Within PET-OMat-S+D3(BJ) (machine-learned potential), Li<sub>2</sub>S<sub>4</sub>SiZn (Pmn2<sub>1</sub>) is found to have a G<sub>H</sub> of 19.89 GPa, an aggregate Young's modulus Y (VRH) of 52.80 GPa, a Poisson's ratio (Voigt–Reuss–Hill average) of 0.328, a polycrystalline longitudinal elastic wave velocity v<sub>l</sub> of 5.444 km/s, a transverse sound velocity v<sub>t</sub> of the polycrystalline aggregate of 2.757 km/s and an elastic Debye temperature θ<sub>D</sub> of 346.7 K.
Hf2ZrIn9 (Fmmm) was studied in PET-OMat-S (machine-learned potential), where its G<sub>H</sub> equals 35.93 GPa, its aggregate Young's modulus Y (VRH) equals 91.22 GPa, its highest zone-center phonon frequency of the computed cell equals 173.0 cm⁻¹, its formation energy referenced to the I4/mmm phases of ZrIn<sub>3</sub> and HfIn<sub>3</sub> equals 1.857 meV/atom, its Poisson's ratio (Voigt–Reuss–Hill average) equals 0.270 and its polycrystalline longitudinal elastic wave velocity v<sub>l</sub> equals 3.555 km/s.
Within MACE-MPA-0 (machine-learned potential), NiRh<sub>5</sub> (P4/mmm) is found to have a G<sub>H</sub> of 130.4 GPa, an aggregate Young's modulus Y (VRH) of 336.7 GPa, an elastic stiffness constant C<sub>11</sub> of 468.6 GPa, an elastic stiffness constant C<sub>12</sub> of 135.9 GPa, an elastic stiffness constant C<sub>13</sub> of 208.0 GPa and an elastic stiffness constant C<sub>33</sub> of 377.5 GPa.
Within DFT (PBEsol), Cu<sub>2</sub>GaO<sub>4</sub>Sc (P-3m1) ((1,1) superlattice) is found to have a G<sub>H</sub> of 50.15 GPa, an aggregate Young's modulus Y (VRH) of 135.7 GPa, a highest zone-center phonon frequency of the computed cell of 743.8 cm⁻¹, a Poisson's ratio (Voigt–Reuss–Hill average) of 0.353, a polycrystalline longitudinal elastic wave velocity v<sub>l</sub> of 6.401 km/s and a transverse sound velocity v<sub>t</sub> of the polycrystalline aggregate of 3.052 km/s.
Within PET-OMat-S (machine-learned potential), CaInPdRu (F-43m) is found to have a G<sub>H</sub> of 41.82 GPa, an aggregate Young's modulus Y (VRH) of 109.6 GPa, an elastic stiffness constant C<sub>11</sub> of 140.4 GPa, an elastic stiffness constant C<sub>12</sub> of 74.54 GPa, an elastic stiffness constant C<sub>44</sub> of 49.05 GPa and a Poisson's ratio (Voigt–Reuss–Hill average) of 0.311.
I<sub>6</sub>SnTlY (P312) was studied in BLYP, where its G<sub>H</sub> equals 3.84 GPa, its aggregate Young's modulus Y (VRH) equals 10.26 GPa, its elastic stiffness constant C<sub>11</sub> equals 19.59 GPa, its elastic stiffness constant C<sub>12</sub> equals 11.20 GPa and its elastic stiffness constant C<sub>13</sub> equals 6.79 GPa.
Within PET-MAD-S 1.6+D3(BJ) (machine-learned potential), NaPoTeY (R-3m) is found to have a G<sub>H</sub> of 20.77 GPa, an aggregate Young's modulus Y (VRH) of 51.18 GPa, an elastic stiffness constant C<sub>11</sub> of 69.13 GPa, an elastic stiffness constant C<sub>12</sub> of 17.97 GPa, an elastic stiffness constant C<sub>13</sub> of 17.85 GPa and an elastic stiffness constant C<sub>33</sub> of 46.10 GPa.
Within DFT (PBEsol), CsO<sub>8</sub>P<sub>2</sub>Rb<sub>2</sub>Sc (P-3m1) is found to have a G<sub>H</sub> of 34.25 GPa, an aggregate Young's modulus Y (VRH) of 87.73 GPa, an elastic stiffness constant C<sub>11</sub> of 155.0 GPa, an elastic stiffness constant C<sub>12</sub> of 46.21 GPa and an elastic stiffness constant C<sub>13</sub> of 43.12 GPa.
Within PET-OMAD-S+D3(BJ) (machine-learned potential), CsKNa2Te2 (P4mm) is found to have a G<sub>H</sub> of 8.49 GPa, an aggregate Young's modulus Y (VRH) of 22.23 GPa, an elastic stiffness constant C<sub>11</sub> of 33.89 GPa, an elastic stiffness constant C<sub>12</sub> of 8.41 GPa, an elastic stiffness constant C<sub>13</sub> of 15.61 GPa and an elastic stiffness constant C<sub>33</sub> of 28.25 GPa.
Within MACE-MPA-0 (machine-learned potential), BaIr<sub>2</sub>Ni (R-3m) is found to have a G<sub>H</sub> of 32.57 GPa, an aggregate Young's modulus Y (VRH) of 87.22 GPa, an elastic stiffness constant C<sub>11</sub> of 224.5 GPa, an elastic stiffness constant C<sub>12</sub> of 91.87 GPa, an elastic stiffness constant C<sub>13</sub> of 23.62 GPa and an elastic stiffness constant C<sub>33</sub> of 135.3 GPa.
Mo<sub>3</sub>V<sub>2</sub>Zr (Cmmm) was studied in PET-MAD-S 1.6 (machine-learned potential), where its G<sub>H</sub> equals 45.68 GPa, its aggregate Young's modulus Y (VRH) equals 124.6 GPa, its Poisson's ratio (Voigt–Reuss–Hill average) equals 0.364, its polycrystalline longitudinal elastic wave velocity v<sub>l</sub> equals 5.054 km/s, its transverse sound velocity v<sub>t</sub> of the polycrystalline aggregate equals 2.336 km/s and its elastic Debye temperature θ<sub>D</sub> equals 311.5 K.
BGa<sub>2</sub>LuRu<sub>2</sub> (P4/mmm) was studied in SevenNet-l3i5 (machine-learned potential), where its G<sub>H</sub> equals 46.31 GPa, its aggregate Young's modulus Y (VRH) equals 125.3 GPa, its elastic stiffness constant C<sub>11</sub> equals 284.2 GPa, its elastic stiffness constant C<sub>12</sub> equals 95.45 GPa, its elastic stiffness constant C<sub>13</sub> equals 78.96 GPa and its elastic stiffness constant C<sub>33</sub> equals 217.1 GPa.
Within PET-MAD-S 1.6 (machine-learned potential), AuHf<sub>6</sub>Pd<sub>2</sub>W<sub>3</sub> (Cmmm) is found to have a G<sub>H</sub> of 53.24 GPa, an aggregate Young's modulus Y (VRH) of 142.2 GPa, a highest zone-center phonon frequency of the computed cell of 172.7 cm⁻¹, a formation energy referenced to the P4/mmm phases of Hf<sub>2</sub>WPd and Hf<sub>2</sub>WAu of 1.318 meV/atom, a Poisson's ratio (Voigt–Reuss–Hill average) of 0.336 and a polycrystalline longitudinal elastic wave velocity v<sub>l</sub> of 3.746 km/s.
F<sub>3</sub>Li<sub>3</sub>O<sub>3</sub>W (R3) was studied in PET-OMAD-S (machine-learned potential), where its G<sub>H</sub> equals 33.36 GPa, its aggregate Young's modulus Y (VRH) equals 84.85 GPa, its elastic stiffness constant C<sub>11</sub> equals 118.4 GPa, its elastic stiffness constant C<sub>12</sub> equals 35.90 GPa, its elastic stiffness constant C<sub>13</sub> equals 32.82 GPa and its elastic stiffness constant C<sub>33</sub> equals 117.5 GPa.
Within DFT (PBEsol), AgInO<sub>4</sub>Zn<sub>2</sub> (I-42m) is found to have a G<sub>H</sub> of 7.06 GPa, an aggregate Young's modulus Y (VRH) of 20.77 GPa, an elastic stiffness constant C<sub>11</sub> of 128.8 GPa, an elastic stiffness constant C<sub>12</sub> of 113.0 GPa, an elastic stiffness constant C<sub>13</sub> of 117.9 GPa and an elastic stiffness constant C<sub>33</sub> of 157.4 GPa.
AlBiCdS (R3m) was studied in PET-OMAD-S (machine-learned potential), where its G<sub>H</sub> equals 17.14 GPa, its aggregate Young's modulus Y (VRH) equals 45.71 GPa, its elastic stiffness constant C<sub>11</sub> equals 75.34 GPa, its elastic stiffness constant C<sub>12</sub> equals 34.56 GPa, its elastic stiffness constant C<sub>13</sub> equals 27.49 GPa and its elastic stiffness constant C<sub>33</sub> equals 81.87 GPa.
Within MACE-MPA-0 (machine-learned potential), Mo<sub>3</sub>Nb<sub>5</sub> (P4/mmm) is found to have a G<sub>H</sub> of 47.16 GPa, an aggregate Young's modulus Y (VRH) of 131.9 GPa, an elastic stiffness constant C<sub>11</sub> of 391.2 GPa, an elastic stiffness constant C<sub>12</sub> of 128.8 GPa, an elastic stiffness constant C<sub>13</sub> of 131.0 GPa and an elastic stiffness constant C<sub>33</sub> of 388.9 GPa.
KCdClBr2 (P21/m) was studied in DFT (PBEsol), where its G<sub>H</sub> equals 6.66 GPa, its aggregate Young's modulus Y (VRH) equals 17.45 GPa, its Poisson's ratio (Voigt–Reuss–Hill average) equals 0.310, its polycrystalline longitudinal elastic wave velocity v<sub>l</sub> equals 2.518 km/s and its transverse sound velocity v<sub>t</sub> of the polycrystalline aggregate equals 1.321 km/s.
PdRhV<sub>6</sub> (Pm-3) was studied in SevenNet-0 (machine-learned potential), where its G<sub>H</sub> equals 40.70 GPa, its aggregate Young's modulus Y (VRH) equals 114.9 GPa, its elastic stiffness constant C<sub>11</sub> equals 258.5 GPa, its elastic stiffness constant C<sub>12</sub> equals 195.6 GPa, its elastic stiffness constant C<sub>44</sub> equals 48.39 GPa and its Poisson's ratio (Voigt–Reuss–Hill average) equals 0.412.
GeInSb (R-3m) was studied in PET-OMAD-S (machine-learned potential), where its G<sub>H</sub> equals 17.89 GPa, its aggregate Young's modulus Y (VRH) equals 47.05 GPa, its elastic stiffness constant C<sub>11</sub> equals 62.87 GPa, its elastic stiffness constant C<sub>12</sub> equals 32.05 GPa, its elastic stiffness constant C<sub>13</sub> equals 27.23 GPa and its elastic stiffness constant C<sub>33</sub> equals 84.65 GPa.
Within MACE-MPA-0 (machine-learned potential), Lu5ScTaO12 (P1) is found to have a G<sub>H</sub> of 70.81 GPa, an aggregate Young's modulus Y (VRH) of 184.4 GPa, a highest zone-center phonon frequency of the computed cell of 732.1 cm⁻¹, a formation energy referenced to the R-3 phases of Sc<sub>6</sub>TaO<sub>12</sub> and Lu<sub>6</sub>TaO<sub>12</sub> of -0.713 meV/atom, a Poisson's ratio (Voigt–Reuss–Hill average) of 0.302 and a polycrystalline longitudinal elastic wave velocity v<sub>l</sub> of 5.299 km/s.
CHfN<sub>3</sub>Zr<sub>3</sub> (Pmm2) was studied in PET-OMat-S (machine-learned potential), where its G<sub>H</sub> equals 144.7 GPa, its aggregate Young's modulus Y (VRH) equals 359.9 GPa, its Poisson's ratio (Voigt–Reuss–Hill average) equals 0.244, its polycrystalline longitudinal elastic wave velocity v<sub>l</sub> equals 7.057 km/s, its transverse sound velocity v<sub>t</sub> of the polycrystalline aggregate equals 4.108 km/s and its elastic Debye temperature θ<sub>D</sub> equals 588.5 K.
Within rVV10, ordered Si<sub>0.5</sub>Ge<sub>0.5</sub>SSe (P2<sub>1</sub>) is found to have a G<sub>H</sub> of 7.98 GPa, an aggregate Young's modulus Y (VRH) of 20.80 GPa, a highest zone-center phonon frequency of the computed cell of 504.4 cm⁻¹, a formation energy referenced to the P21/c phases of SiSSe and GeSSe of -0.144 meV/atom and a Poisson's ratio (Voigt–Reuss–Hill average) of 0.303.
PtTa<sub>4</sub> (I4/m) was studied in PET-OMat-S (machine-learned potential), where its G<sub>H</sub> equals 67.35 GPa, its aggregate Young's modulus Y (VRH) equals 182.4 GPa, its elastic stiffness constant C<sub>11</sub> equals 293.5 GPa, its elastic stiffness constant C<sub>12</sub> equals 155.9 GPa, its elastic stiffness constant C<sub>13</sub> equals 176.0 GPa and its elastic stiffness constant C<sub>33</sub> equals 272.5 GPa.